Calculated properties

When a (010)-oriented surface of Ge3SSeTe (Cm, No. 8) (thickness t = 7.9 Å) is calculated with PBEsol, the mean distance to the nearest neighbour is 2.543 Å, the distance between the film's outermost nuclei is 6.367 Å and the shortest distance between two atoms is 2.410 Å.

When a (110)-oriented surface of VPt4Pd2 (C2/m, No. 12) (thickness t = 3.5 Å) is calculated with r2SCAN, the mean distance to the nearest neighbour is 2.432 Å, the distance between the film's outermost nuclei is 2.517 Å and the shortest distance between two atoms is 2.401 Å.

When a (100)-oriented slab of CuFeSb (~8 Å thick, outermost Cu replaced by Ag) is calculated with PBEsol, the mean distance to the nearest neighbour is 2.524 Å, the height between the outermost atoms is 6.413 Å and the distance from a replaced site to the nearest atom of the rest of the film is 2.712 Å.

We ran r2SCAN on a (001)-oriented surface of Rh4Co (C2/m, No. 12) (thickness t = 16.8 Å) and found that its mean distance to the nearest neighbour is 2.583 Å, its distance between the film's outermost nuclei is 15.45 Å and its shortest distance between two atoms is 2.513 Å.

We ran r2SCAN on a (11-20)-oriented surface of V2CoNi2Si4 (P3m1, No. 156) (thickness t = 7.5 Å) and found that its mean distance to the nearest neighbour is 2.317 Å, its distance between the film's outermost nuclei is 5.890 Å and its shortest distance between two atoms is 2.250 Å.

We ran r2SCAN on the (110) surface of Rh3Cu7 (C2/m) (10.5 Å film) and found that its mean distance to the nearest neighbour is 2.512 Å, its distance between the film's outermost nuclei is 9.585 Å and its shortest distance between two atoms is 2.476 Å.

When a (110)-oriented surface of Ta2SnO6 (C2/m, No. 12) (thickness t = 10.6 Å) is calculated with HSE06, the mean distance to the nearest neighbour is 1.918 Å, the distance between the film's outermost nuclei is 10.62 Å and the shortest distance between two atoms is 1.730 Å.

We ran HSE06 on a (100)-oriented surface of Cs2TlVSe4 (I-42m, No. 121) (thickness t = 4.2 Å) and found that its mean distance to the nearest neighbour is 2.744 Å, its distance between the film's outermost nuclei is 2.439 Å and its shortest distance between two atoms is 2.283 Å.

We ran r2SCAN on a (010)-oriented surface of Y6C2NTe3 (C2/m, No. 12) (thickness t = 5.6 Å) and found that its mean distance to the nearest neighbour is 2.563 Å, its distance between the film's outermost nuclei is 4.789 Å and its shortest distance between two atoms is 2.286 Å.

When a (001)-oriented surface of cerium fluorosulfide (P4/nmm, No. 129) (thickness t = 13.8 Å) is calculated with PBEsol, the mean distance to the nearest neighbour is 2.640 Å, the distance between the film's outermost nuclei is 11.93 Å and the shortest distance between two atoms is 2.523 Å.

When the (100) surface of MoIr8 (I4/mmm) (16.3 Å film) is calculated with r2SCAN, the mean distance to the nearest neighbour is 2.645 Å, the distance between the film's outermost nuclei is 14.78 Å and the shortest distance between two atoms is 2.584 Å.

We ran r2SCAN on a (110)-oriented surface of ScHfRhZn (P4mm, No. 99) (thickness t = 9.1 Å) and found that its mean distance to the nearest neighbour is 2.718 Å, its distance between the film's outermost nuclei is 7.111 Å and its shortest distance between two atoms is 2.604 Å.

We ran r2SCAN on a (0001)-oriented surface of C40 chromium disilicide (P6_222, No. 180) (thickness t = 10.5 Å) and found that its mean distance to the nearest neighbour is 2.396 Å, its distance between the film's outermost nuclei is 8.510 Å and its shortest distance between two atoms is 2.332 Å.

When a (11-20)-oriented surface of YScAu2Ge2 (P3m1, No. 156) (thickness t = 8.7 Å) is calculated with r2SCAN, the mean distance to the nearest neighbour is 2.678 Å, the distance between the film's outermost nuclei is 7.038 Å and the shortest distance between two atoms is 2.505 Å.

We ran PBEsol on a (11-20)-oriented slab of Mg2YAs2 (about 11 Å thick, orientation given in the ordered crystal's axes, with cadmium in place of the outermost magnesium) and found that its mean distance to the nearest neighbour is 2.682 Å, its height between the outermost atoms is 9.209 Å and its distance from a replaced site to the nearest atom of the rest of the film is 2.799 Å.

We ran r2SCAN on a (001)-oriented surface of iron monoaluminide (Imma, No. 74) (thickness t = 12.2 Å) and found that its mean distance to the nearest neighbour is 2.470 Å, its distance between the film's outermost nuclei is 10.40 Å and its shortest distance between two atoms is 2.377 Å.

When a (100)-oriented surface of RbKPtTe2 (Imm2, No. 44) (thickness t = 4.0 Å) is calculated with r2SCAN, the mean distance to the nearest neighbour is 2.827 Å, the distance between the film's outermost nuclei is 2.880 Å and the shortest distance between two atoms is 2.492 Å.

When a (100)-oriented surface of BaMgAu (P4/nmm, No. 129) (thickness t = 13.4 Å) is calculated with r2SCAN, the mean distance to the nearest neighbour is 2.951 Å, the distance between the film's outermost nuclei is 11.23 Å and the shortest distance between two atoms is 2.694 Å.

When a (010)-oriented surface of Sr2ZnGeN (P2_1/m, No. 11) (thickness t = 3.8 Å) is calculated with r2SCAN, the mean distance to the nearest neighbour is 2.229 Å, the distance between the film's outermost nuclei is 2.888 Å and the shortest distance between two atoms is 1.867 Å.

When a (001)-oriented surface of ordered GaAs0.5Sb0.5 (P2_1, No. 4) (thickness t = 10.9 Å) is calculated with r2SCAN, the mean distance to the nearest neighbour is 2.609 Å, the distance between the film's outermost nuclei is 9.804 Å and the shortest distance between two atoms is 2.555 Å.

When a (110)-oriented surface of MgW4Ir5 (P4/mmm, No. 123) (thickness t = 5.9 Å) is calculated with r2SCAN, the mean distance to the nearest neighbour is 2.644 Å, the distance between the film's outermost nuclei is 4.655 Å and the shortest distance between two atoms is 2.527 Å.

We ran r2SCAN on a (10-10)-oriented surface of TiNbGe (P-62m, No. 189) (thickness t = 17.8 Å) and found that its mean distance to the nearest neighbour is 2.607 Å, its distance between the film's outermost nuclei is 16.34 Å and its shortest distance between two atoms is 2.519 Å.

When a free-standing 2D crystal of MgSnAt4 (C2/m, No. 12) (2 monolayers) is calculated with HSE06+D3, the mean distance to the nearest neighbour is 3.075 Å, the height between the outermost atoms is 11.01 Å and the mean spacing of the layers is 7.294 Å.

When a (100)-oriented surface of YSc2N3 (P4/nmm, No. 129) (thickness t = 8.2 Å) is calculated with r2SCAN, the mean distance to the nearest neighbour is 2.179 Å, the distance between the film's outermost nuclei is 6.665 Å and the shortest distance between two atoms is 2.047 Å.